Simulation summary

## Cu3P (Pm-3m)
GW (G₀W₀@r2SCAN) results
calculated minimum direct band gap: 0.827 eV